With DFT-PBEsol, we obtain for a (111)-oriented surface of Au [Fm-3m, #225] (14.2 Å film) a mean distance to the nearest neighbour of 2.899 Å, a distance between the film's outermost nuclei of 11.89 Å and a shortest distance between two atoms of 2.898 Å.
Calculations on wurtzite SnC [P63mc, #186] with PBE0@PBE yield a computed smallest direct gap of 2.527 eV.
With DFT-PBE, we obtain for a tantalum-for-hafnium substitution in HfGeO4 [Pmn21, #31] (1 in 4) (remark: doubtful: it includes the strain energy of another functional's geometry) a substitution energy of 2.26 eV.
Calculations on SnGe2SiO8 [Pm, #6] with DFT-PBEsol (remark: doubtful: the cell and its end members may not have kept one structure) yield an energy of mixing from Ge3SiO8 and Sn3SiO8 in the P2/m structure of 25.77 meV/atom.
With DFT-HSE06, we obtain for a neutral antimony vacancy defect (site 1 of 2) in GeSb2S2Te2 [R3m, #160] (28-atom cell) a computed widest gap near the Fermi level of 0.832 eV and a computed gap between filled and empty levels of 0.000 eV.
Calculations on a silver-for-titanium substitution (site 2 of 2) in WTi4C5 [R-3m, #166] (8.33% Ag) with DFT-PBEsol yield a density of states within about 0.4 eV of the Fermi level of 0.336 states/eV per atom.
Calculations on Be3ZnS2Se2 [R3m, #160] with WC yield a mean electron effective mass of 0.36 m_e.
Calculations on a neutral Ga interstitial in GaAlP2 [R3m] (28-atom cell) with DFT-PBEsol yield a largest shift of a host atom of 0.139 Å.
Calculations on Zn4TeSeO2 [P-42m, #111] with DFT-PBE yield an elastic Debye temperature of 265.9 K.
With DFT (LDA), we obtain for a (100)-oriented surface of SrPdZnSi2 [I-4m2, #119] (8.5 Å film) a work function of 4.04 eV.
Calculations on SrAg2Si2 [I4/mmm, #139] with DFT-PBE yield a density of states within about 0.4 eV of the Fermi level of 0.311 states/eV per atom.
Calculations on BiSbSeTe2 [C2/m] with r²SCAN+D3(BJ) yield a mean spacing of the layers of 10.20 Å.